When NiTi<sub>2</sub>N<sub>3</sub> in P-3m1 is calculated with r²SCAN+rVV10, the cell volume per atom is 9.3 Å³ per atom.

We ran DD-r²SCANH on alpha-quartz silica in P3<sub>2</sub>21 and found that its calculated band gap is 10.52 eV. As measured, it has a band gap of 9.0 eV (quartz, approximate).

When CrTa2O6 in P21/c is calculated with r²SCAN+U+rVV10, the maximum local magnetic moment is 3.03 μB, the spontaneous magnetization is 0.00 T and the energy gain of the FM state over the most stable alternative spin configuration is -3 meV per magnetic atom.

When ScMgGa in P4/nmm is calculated with DFT (r2SCAN), the formation energy from the elements is -0.39 eV/atom.

We ran r²SCAN+rVV10 on La<sub>2</sub>C<sub>6</sub>Sb in R-3m and found that its ρ is 5.47 g cm⁻³, its cohesive energy (E<sub>coh</sub>) is 6.83 eV/atom and its DOS(E<sub>F</sub>) is 0.28 per eV per atom.

When TlTmSe<sub>2</sub> in R-3m is calculated with hybrid DFT (HSE06) (remark: 4f levels left out), the calculated band gap is 1.53 eV.

When CaMgPb in F-43m is calculated with hybrid DFT (HSE06), the calculated minimum vertical gap between the valence and conduction bands is 0.98 eV.

When TlCdZrF<sub>7</sub> in Cmcm is calculated with r²SCAN0, the calculated minimum vertical gap between the valence and conduction bands is 7.48 eV, the calculated band gap with SOC is 7.22 eV, the ρ is 5.63 g cm⁻³ and the energy relative to competing phases is 0 meV atom⁻¹.